DFT results

With r2SCAN+rVV10, we obtain for cubic Sc2TcAl (space group Fm-3m, cubic) a formation energy of -0.39 eV atom⁻¹.
Calculations on cubic Ta3V2CrC (space group Fd-3m, cubic) with r2SCAN yield a formation energy of -0.31 eV atom⁻¹.
Calculations on ThHf8Se18 (space group R-3m) with r2SCAN+rVV10 yield a formation energy of -1.56 eV atom⁻¹.
With r2SCAN+rVV10, we obtain for tetragonal PbSiF6 (space group P4_2/mcm, tetragonal) a formation energy of -3.16 eV atom⁻¹.
Calculations on orthorhombic IrSnP (space group Pmn2_1, orthorhombic) with HSE06 yield a formation energy of -0.54 eV atom⁻¹.
Calculations on trigonal Rh11VO18 (space group P3, trigonal) with r2SCAN+U yield a formation energy of -1.10 eV atom⁻¹.
Calculations on triclinic Tl2NiAs4Se8 (space group P-1, triclinic) with r2SCAN+rVV10 yield a formation energy of -0.21 eV atom⁻¹.
Calculations on trigonal Li3Sr2NbP4 (space group P-3m1, trigonal) with HSE06 yield a formation energy of -0.98 eV atom⁻¹.